Computed values

formula, space group, case, functional, remark, result
YbBi2O4Cl, No. 123, "neutral missing Yb atom, supercell size: 32 atoms", optPBE-vdW, -, electronic density of states near the Fermi level (within about 0.4 eV) 0.714 states/eV per atom
Mg6RhAg, No. 139, "neutral missing Rh atom, supercell size: 72 atoms", r2SCAN+D3(BJ), -, electronic density of states near the Fermi level (within about 0.4 eV) 0.329 states/eV per atom
Hf3TiSe5Te3, No. 156, "substitutional Sb on the Se site (site 5 of 5), dopant: Sb, 20%", rev-vdW-DF2, -, electronic density of states near the Fermi level (within about 0.4 eV) 0.365 states/eV per atom
Ta2MoVS8, No. 25, "neutral H at an interstitial site, supercell size: 24 atoms", DFT-LDA, -, electronic density of states near the Fermi level (within about 0.4 eV) 0.491 states/eV per atom; total magnetic moment per cell 0.000 μ_B; largest local spin magnetic moment μ_spin 0.000 μ_B
Co3Ni5Ge8, No. 6, "substitutional In on the Ge site (site 2 of 8), 1 out of 16", DFT-LDA, -, electronic density of states near the Fermi level (within about 0.4 eV) 0.428 states/eV per atom
T′-phase La2CuO4, -, "substitutional Lu on the La site, 1 out of 10", r2SCAN meta-GGA, -, electronic density of states near the Fermi level (within about 0.4 eV) 0.138 states/eV per atom
SrPtAl6, No. 123, -, DFT-LDA, doubtful, electronic density of states near the Fermi level (within about 0.4 eV) 0.280 states/eV per atom
Au4In3Sb3, P3m1, "neutral Au vacancy (site 4 of 4), 30-atom cell", r2SCAN+SOC, -, electronic density of states near the Fermi level (within about 0.4 eV) 0.355 states/eV per atom
LaPd7, No. 225, "neutral Pd on the La site, supercell size: 32 atoms", r2SCAN meta-GGA, doubtful, electronic density of states near the Fermi level (within about 0.4 eV) 1.236 states/eV per atom
CaPt3P, Pm, "neutral Pt vacancy (9-fold site), 30-atom cell", DFT (PBEsol), -, electronic density of states near the Fermi level (within about 0.4 eV) 0.434 states/eV per atom
Hf2TaSe3Te3, P3m1, "neutral Te interstitial, 36-atom cell", rVV10, doubtful: a reported test of magnetic order or of stability may not show what is said of it, electronic density of states near the Fermi level (within about 0.4 eV) 0.344 states/eV per atom
MnAu3, No. 69, "neutral Mn on the Au site (site 3 of 3), supercell size: 32 atoms", r2SCAN meta-GGA, -, electronic density of states near the Fermi level (within about 0.4 eV) 0.321 states/eV per atom; degree of spin polarisation around EF -8.94 %; total magnetic moment per cell 4.173 μ_B; largest local spin magnetic moment μ_spin 4.427 μ_B